Simulation summary

[r²SCAN+U] CePaV2O8 [C2, No. 5]: effective density of states in the valence band at 300 K = 3.6e+20 cm⁻³, ΔE to next VB (same spin) = 0.24 eV, energy separation between the spin-up and spin-down valence-band maxima = 1.96 eV
[r²SCAN+U] CoMn2O4 [P41, No. 76]: effective density of states in the valence band at 300 K = 1.5e+20 cm⁻³, ΔE to next VB (same spin) = 0.00 eV, energy separation between the spin-up and spin-down valence-band maxima = 0.36 eV
[r²SCAN+rVV10] K3La3US8 [R-3m]: effective density of states in the valence band at 300 K = 9.9e+19 cm⁻³, ΔE to next VB (same spin) = 0.31 eV, energy separation between the spin-up and spin-down valence-band maxima = 1.77 eV
[r²SCAN+U] KVO(AsO4) [Pna21]: effective density of states in the valence band at 300 K = 3.8e+20 cm⁻³, ΔE to next VB (same spin) = 0.00 eV, energy separation between the spin-up and spin-down valence-band maxima = 1.53 eV
[r²SCAN+U] Th4UO10 [R-3m, No. 166]: effective density of states in the valence band at 300 K = 4.1e+20 cm⁻³, ΔE to next VB (same spin) = 0.13 eV, energy separation between the spin-up and spin-down valence-band maxima = 2.25 eV
[r²SCAN+U] GdCrIrO6 [P-31c]: effective density of states in the valence band at 300 K = 1.3e+20 cm⁻³, ΔE to next VB (same spin) = 0.00 eV, energy separation between the spin-up and spin-down valence-band maxima = 0.32 eV
[r²SCAN+U+rVV10] CsBe2VCl8 [R-3]: effective density of states in the valence band at 300 K = 3.4e+20 cm⁻³, ΔE to next VB (same spin) = 0.00 eV, energy separation between the spin-up and spin-down valence-band maxima = 0.19 eV
[r²SCAN+U] Na3Tl3CoF8 [R-3m]: effective density of states in the valence band at 300 K = 1.2e+21 cm⁻³, ΔE to next VB (same spin) = 0.00 eV, energy separation between the spin-up and spin-down valence-band maxima = 0.74 eV
[r²SCAN+rVV10] C18H20CuN2O4 [P-1, No. 2]: effective density of states in the valence band at 300 K = 1.6e+20 cm⁻³, ΔE to next VB (same spin) = 0.06 eV, energy separation between the spin-up and spin-down valence-band maxima = 0.08 eV
[r²SCAN] K2Cu3P4O12F4 [P21/c, No. 14]: effective density of states in the valence band at 300 K = 5.6e+20 cm⁻³, ΔE to next VB (same spin) = 0.00 eV, energy separation between the spin-up and spin-down valence-band maxima = 0.45 eV
[r²SCAN+rVV10] Li3GdAt6 [C2, No. 5]: effective density of states in the valence band at 300 K = 5.1e+19 cm⁻³, ΔE to next VB (same spin) = 0.00 eV, energy separation between the spin-up and spin-down valence-band maxima = 0.09 eV
[r²SCAN+U] Rb2TlVOF5 [I4mm, No. 107]: effective density of states in the valence band at 300 K = 1.5e+21 cm⁻³, ΔE to next VB (same spin) = 0.95 eV, energy separation between the spin-up and spin-down valence-band maxima = 1.00 eV
[r²SCAN+U] Rb2CrO3 [C2/c, No. 15]: effective density of states in the valence band at 300 K = 5.9e+20 cm⁻³, ΔE to next VB (same spin) = 0.15 eV, energy separation between the spin-up and spin-down valence-band maxima = 1.71 eV
[r²SCAN+rVV10] TlPuBr5 [C2/c]: effective density of states in the valence band at 300 K = 4e+19 cm⁻³, ΔE to next VB (same spin) = 0.00 eV, energy separation between the spin-up and spin-down valence-band maxima = 0.22 eV
[r²SCAN] AgRhF5 [C2/c, No. 15]: effective density of states in the valence band at 300 K = 1.6e+20 cm⁻³, ΔE to next VB (same spin) = 0.14 eV, energy separation between the spin-up and spin-down valence-band maxima = 0.28 eV
[r²SCAN+U] Na2CaFeCl6 [P1, No. 1]: effective density of states in the valence band at 300 K = 1.3e+21 cm⁻³, ΔE to next VB (same spin) = 1.12 eV, energy separation between the spin-up and spin-down valence-band maxima = 0.80 eV
[r²SCAN+U] Ac2NiMnO6 [C2/m]: effective density of states in the valence band at 300 K = 1.7e+20 cm⁻³, ΔE to next VB (same spin) = 0.00 eV, energy separation between the spin-up and spin-down valence-band maxima = 0.60 eV
[r²SCAN] K4Eu2UGe4O16 [P-1, No. 2]: effective density of states in the valence band at 300 K = 4.8e+20 cm⁻³, ΔE to next VB (same spin) = 0.02 eV, energy separation between the spin-up and spin-down valence-band maxima = 0.49 eV
[r²SCAN] Li3Eu2NbN4 [C2/c, No. 15]: effective density of states in the valence band at 300 K = 1.9e+21 cm⁻³, ΔE to next VB (same spin) = 0.00 eV, energy separation between the spin-up and spin-down valence-band maxima = 2.38 eV
[r²SCAN] Rb6Cu2O5 [Cm, No. 8]: effective density of states in the valence band at 300 K = 8.4e+20 cm⁻³, ΔE to next VB (same spin) = 0.00 eV, energy separation between the spin-up and spin-down valence-band maxima = 0.05 eV
[r²SCAN+U+rVV10] KSrMoCl6 [P-31c, No. 163]: effective density of states in the valence band at 300 K = 6.5e+20 cm⁻³, ΔE to next VB (same spin) = 0.00 eV, energy separation between the spin-up and spin-down valence-band maxima = 0.95 eV
[r²SCAN] V2O2(CN2) [P-3m1, No. 164]: effective density of states in the valence band at 300 K = 2.9e+20 cm⁻³, ΔE to next VB (same spin) = 0.00 eV, energy separation between the spin-up and spin-down valence-band maxima = 2.00 eV
[r²SCAN+U] Na2WF6 [P42/mnm, No. 136]: effective density of states in the valence band at 300 K = 4.5e+20 cm⁻³, ΔE to next VB (same spin) = 0.00 eV
[r²SCAN+rVV10] K2CaUSe4 [P2/m]: effective density of states in the valence band at 300 K = 8.9e+19 cm⁻³, ΔE to next VB (same spin) = 0.37 eV, energy separation between the spin-up and spin-down valence-band maxima = 1.22 eV